Simulation summary

Formula	Symmetry	Functional	Result
orthorhombic ordered AuIn₁.₅Ga₄.₅	Immm	r²SCAN	distance between nearest gallium atoms 2.59 Å; Au–Ga nearest-neighbor distance 2.65 Å; In–Ga nearest-neighbor distance 3.01 Å
cubic Co₄LaSn₁₂	Im-3	r²SCAN	Co–Sn nearest-neighbor distance 2.53 Å; La–Sn nearest-neighbor distance 3.45 Å
orthorhombic AuBa₂In₅	Cmcm	r²SCAN	Au–In nearest-neighbor distance 2.76 Å; distance between nearest indium atoms 2.96 Å; Ba–In nearest-neighbor distance 3.54 Å
Li2Ge3I8	C2/m	r2SCAN+rVV10	Li–I nearest-neighbor distance 2.85 Å; Ge–I nearest-neighbor distance 2.92 Å
monoclinic Ba₃I₈Li₂	C2/m	r2SCAN+rVV10	Li–I nearest-neighbor distance 2.78 Å; Ba–I nearest-neighbor distance 3.41 Å
monoclinic C₂Hf₈O	C2/m	r²SCAN	Hf–C nearest-neighbor distance 2.17 Å; Hf–O nearest-neighbor distance 2.21 Å
TiNb3O2Cl7	C2/c	r2SCAN+U	Ti–O nearest-neighbor distance 1.92 Å; Nb–O nearest-neighbor distance 1.99 Å; Nb–Cl nearest-neighbor distance 2.42 Å; Ti–Cl nearest-neighbor distance 2.45 Å
Ag2AsTeS4	P1	r2SCAN+rVV10	As–S nearest-neighbor distance 2.23 Å; Te–S nearest-neighbor distance 2.33 Å; Ag–S nearest-neighbor distance 2.48 Å
cubic CuPtZnZr	F-43m	r²SCAN	Pt–Zn nearest-neighbor distance 2.73 Å; Zr–Cu nearest-neighbor distance 2.73 Å
LaScSe3	Pnma	r2SCAN+rVV10	Sc–Se nearest-neighbor distance 2.62 Å; La–Se nearest-neighbor distance 3.10 Å
orthorhombic Ag₂La₆Pd	Amm2	r²SCAN	La–Pd nearest-neighbor distance 2.96 Å; La–Ag nearest-neighbor distance 3.32 Å
Ca3CrN4	Pmn21	r²SCAN	Cr–N nearest-neighbor distance 1.69 Å; Ca–N nearest-neighbor distance 2.20 Å
K3Nb2Se11	P21/c	r2SCAN+rVV10	Nb–Se nearest-neighbor distance 2.37 Å; distance between nearest selenium atoms 2.37 Å; K–Se nearest-neighbor distance 3.26 Å
trigonal Au₄Ga₃Sn₃	P3m1	r²SCAN	Au–Ga nearest-neighbor distance 2.57 Å; Au–Sn nearest-neighbor distance 2.72 Å
orthorhombic BiO₅Rh₂	Pnma	r²SCAN	Rh–O nearest-neighbor distance 1.98 Å; Bi–O nearest-neighbor distance 2.19 Å
tetragonal Gd₃N₁₁Si₆	P4bm	r²SCAN	Si–N nearest-neighbor distance 1.68 Å; Gd–N nearest-neighbor distance 2.38 Å